crystal; space group; case; method; remark; result
monoclinic In6Pd5; C2/m; V_In (q = 0) (13-fold site), 33-atom supercell, Pd-rich conditions; r2SCAN+D3(BJ)-ATM; -; energy of formation 0.5 eV
monoclinic Al4InP2As3; Cm; -; SCAN+rVV10; doubtful: it includes the strain energy of another functional's geometry; ΔEf -0.6 eV per atom
monoclinic TiZr3O8; Pm; -; r²SCAN; -; calculated bandgap 3.2 eV
(110) tetragonal Al3Pt2Rh surface; P4/mmm; 6.2 Å thick; v2-sregTM; -; DOS near EF (about ±0.2 eV) 0.461 states/eV per atom
BaCu4As2; R-3m; Si substituting for As, 1 in 8; r²SCAN; -; DOS near EF (about ±0.4 eV) 0.270 states/eV per atom
monoclinic GaAl5Si6P6; Cm; -; GGA-PBEsol; -; low-frequency dielectric constant 12
monoclinic Al3Ga3PAs5; Pm; Al_i (q = 0), 24-atom supercell, referenced to the pure elements; PBEsol+D3; doubtful: it includes the strain energy of another functional's geometry; energy of formation 2.4 eV
(001) η-Sn4Au surface; Ccce; 9.8 Å thick; r²SCAN; -; "avg. NN distance rNN 2.787 Å; z_max − z_min of the slab's atomic positions 8.811 Å; minimum interatomic distance 2.744 Å"
(10-10) trigonal AlInPd4La2 surface; P-3m1; 7.8 Å thick; GGA-PBEsol; -; workfunction 3.4 eV
tetragonal TaSiTe; P4/nmm; I_Te, substituted fraction x = 1/8; r2SCAN+rVV10; -; DOS near EF (about ±0.4 eV) 0.437 states/eV per atom
tetragonal AgLi2AsS4; I-42m; -; HSE; -; calculated bandgap 2.7 eV
orthorhombic Nb2ZrC2; Immm; -; GGA-PBEsol; -; bulk modulus B 208 GPa